Calculated properties

Crystal; System; Functional; Distance between W and its nearest neighbor Se in the +4 charge state [Å]; off-center displacement of W (charge state +4) [Å]; Distance between W and its nearest neighbor Se in the +3 charge state [Å]; off-center displacement of W (charge state +3) [Å]; Distance between W and its nearest neighbor Se in the +2 charge state [Å]; off-center displacement of W (charge state +2) [Å]
clausthalite (lead selenide); W on the Pb site (W_Pb); HSE06 hybrid DFT; 2.50; 0.01; 2.57; 0.01; 2.60; 0.04